Within r²SCAN, Mg2ZrNi9 in R-3m, #166 is found to have a mean Bader charge (Mg) of 1.59 e, a mean Bader charge (Zr) of 1.74 e and a mean Bader charge (Ni) of -0.55 e.
NdMgSn in I4/mmm was studied in r²SCAN, where its mean Bader charge (Nd) equals 1.31 e, its mean Bader charge (Mg) equals 1.06 e and its mean Bader charge (Sn) equals -2.37 e.
Within r²SCAN, ZrTiGa2 in Pmmm, #47 is found to have a mean Bader charge (Zr) of 1.00 e, a mean Bader charge (Ti) of 1.01 e and a mean Bader charge (Ga) of -1.01 e.
Hf2CrAl in P4/mmm was studied in r²SCAN, where its mean Bader charge (Hf) equals 0.87 e, its mean Bader charge (Cr) equals -0.85 e and its mean Bader charge (Al) equals -0.89 e.
ZnIn5Se8 in F-43m, #216 was studied in r2SCAN+rVV10, where its mean Bader charge (Zn) equals 0.83 e, its mean Bader charge (In) equals 1.18 e and its mean Bader charge (Se) equals -0.84 e.
Within r²SCAN, MnNiPd14 in P4/mmm, #123 is found to have a mean Bader charge (Mn) of 0.97 e, a mean Bader charge (Ni) of 0.39 e and a mean Bader charge (Pd) of -0.10 e.
Sc2NS in P63/mmc, #194 was studied in r²SCAN, where its mean Bader charge (Sc) equals 1.72 e, its mean Bader charge (N) equals -2.00 e and its mean Bader charge (S) equals -1.44 e.
Within r²SCAN, NaUO2(AsO4) in P-1 is found to have a mean Bader charge (Na) of 0.91 e, a mean Bader charge (U) of 3.09 e, a mean Bader charge (As) of 2.87 e and a mean Bader charge (O) of -1.14 e.